First-principles data

Q: What does SevenNet-0 (machine-learned potential) give for monoclinic Ni$_{3}$RuGe$_{4}$ (space group No. 6) (remark: doubtful: it relaxed to a cell whose proportions differ from the given one's by over 8%)?
A: The lowest optical-branch frequency at the BZ center (negative for an imaginary mode) is 73.49 cm⁻¹.

Q: What does DFT (PBE) give for WMo2Si6 (space group C222) (-4.5% uniaxial strain along [010])?
A: The lowest optical-branch frequency at the BZ center (negative for an imaginary mode) is 168.8 cm⁻¹.